DFT results

Compound & Symmetry & Theory & Atomic volume [Å^3/atom] \\
\hline
LaZnGeI & R-3m & r2SCAN+D3(BJ) & 29.0 \\
BaSc$_2$FeO$_6$ & R-3 & PET-OMat-S (machine-learned potential) & 14.3 \\